Calculated properties

## KHgTlCl6 (P312)
PET-OMAD-S (machine-learned potential) results
minimum optical phonon frequency ω_min at the Γ point (imaginary modes negative): 24.71 cm^-1

## ordered Mg0.5Hg0.5GeAs2 (I-4)
DFT (PBEsol) results
arithmetic mean of the Voigt and Reuss shear moduli: 25.99 GPa
Hill-averaged Young's modulus: 67.94 GPa
elastic stiffness constant C11: 84.57 GPa
elastic stiffness constant C12: 47.81 GPa
elastic stiffness constant C13: 47.43 GPa
elastic stiffness constant C33: 75.06 GPa

## CSe2 (P42/mnm)
HSE06+D3 results
remark: doubtful
directionally averaged hole effective mass (harmonic mean): 0.958 m_0

## Hf2TiPd4Bi4 (Pm)
r2SCAN meta-GGA results
D(E) averaged from about 0.4 eV below to about 0.4 eV above EF: 0.480 states/eV per atom

## NaLiInSbS4 (P2/m)
DFT (PBEsol) results
formation enthalpy: -0.8 eV/atom

## TaCoNi2 (Pmmn)
SevenNet-l3i5 (machine-learned potential) results
minimum optical phonon frequency ω_min at the Γ point (imaginary modes negative): 88.97 cm^-1

## FeRhO4 (I41md)
CHGNet 0.3.0 (machine-learned potential) results
atomic volume: 11 A^3/atom

## ScCu2Zn (Fm-3m)
DFT-LDA results
D(E) averaged from about 0.2 eV below to about 0.2 eV above EF: 0.611 states/eV per atom
mean magnitude of the group velocity on the Fermi surface: 4.879 10⁵ m/s

## Sn4Si3Ge (P3m1), -0.75% biaxial strain in the (0001) plane
DFT (PBEsol) results
remark: doubtful: the gap is so narrow that the bands may be crossed or inverted
theoretical direct gap Eg,dir: 0.151 eV

## PtFe6Ni7 (P4/mmm), at 1.5 GPa
OFR2 results
theoretical VBM–CBM gap: 0.0 eV

## Cu3Au-type ScIr3, at a pressure of 2 GPa
SCAN results
atomic volume: 14 A^3/atom

## VSi2 (I4/mmm)
HSE06 hybrid DFT results
theoretical VBM–CBM gap: 0.0 eV
measured: VSi2 (P6222): band gap 0 eV (a metal, no gap)